| formula | symmetry | case | theory | remark | result |
|---|---|---|---|---|---|
| NaTlO2 | No. 141 | - | hybrid DFT (HSE06) | - | unit-cell parameter a 4.819 angstrom; lattice constant c 9.286 angstrom; ρ 7.987 g/cm³; average nearest-neighbor distance ⟨dNN⟩ 2.187 angstrom; minimum atomic pair distance r_min 2.110 angstrom |
| ZrMnPt2 | No. 123 | - | optB88-vdW | - | DOS within ~0.4 eV of EF 0.590 states/eV per atom; spin polarisation near the Fermi level -78.79 %; largest on-site spin moment 2.986 Bohr magnetons |
| MgYCu4 | F-43m | - | hybrid DFT (HSE06) | - | calculated Eg 0.00 eV |
| Cs4KCuO2Se | No. 123 | Br-for-Se substitution, 1/4 substitution | hybrid DFT (HSE06) | - | calculated widest band gap in the vicinity of the Fermi level 1.508 eV; largest on-site spin moment 0.041 Bohr magnetons |
| SrGaTaO5 | No. 15 | - | DFT (PBEsol) | - | hole conductivity effective mass (directional harmonic mean) 2.490 m_e; shear modulus (VRH average) 49.63 GPa; modulus of elasticity (Hill average) 129.8 GPa; νH 0.307; longitudinal sound velocity vl (polycrystalline) 5.282 km/s |
| CuInS2 | R3m | Cl substituting for S (next to 1 Cu and 3 In), 1 in 14 | DFT (r2SCAN) | - | substitutional energy 1.13 eV |
| (100)-oriented CdZn2STe2 surface | No. 44 | film thickness 12.6 Å | HISS+SOC | doubtful: it includes the strain energy of another functional's geometry | surface energy per unit area 0.25 J/m² |
| (11-20)-oriented TiNb2N3 surface | No. 187 | film thickness 8.7 Å | BEEF-vdW | - | DOS within ~0.2 eV of EF 0.592 states/eV per atom |
| (11-20)-oriented Mg2Zn3STe4 surface | No. 160 | film thickness 8.6 Å | MS0 | - | CBM depth below vacuum 3.08 eV |
| Ti3Te | - | (111) film, about 7 Å thick, with Hf for the outermost Ti | DFT (r2SCAN) | - | work function φ 4.00 eV |
| ordered Hf0.75Zr0.25O2 | No. 6 | - | WC | doubtful: it includes the strain energy of another functional's geometry | mixing enthalpy with respect to Pnma HfO2 and Pnma ZrO2 -0.222 meV per atom |
| (100)-oriented VFePtPd surface | No. 119 | film thickness 7.5 Å | vdW-DF2 | doubtful | calculated Eg 0.00 eV |
| Sc3RhGa3Si2 | No. 157 | Zr-for-Sc substitution, 1/9 substitution | DFT (r2SCAN) | - | DOS within ~0.4 eV of EF 0.333 states/eV per atom |
| Ge7S3Se2Te2 | No. 8 | neutral Se antisite on the Ge site (site 5 of 7), pure-element reservoirs, 42-atom supercell | DFT-LDA | doubtful: it includes the strain energy of another functional's geometry | defect formation enthalpy ΔHf 0.84 eV |
| Mg2Zn8Se2Te3S5 | Pm | - | hybrid DFT (HSE06) | - | electron effective mass m* 0.19 m_e |
| Ti2NiAl3 | - | (10-10) film, ~9 Å thick, indexed on the ordered crystal's axes, outermost Al replaced by Cu | hybrid DFT (HSE06) | - | DOS within ~0.2 eV of EF 0.381 states/eV per atom; spin polarisation near the Fermi level 24.80 %; largest on-site spin moment 1.341 Bohr magnetons |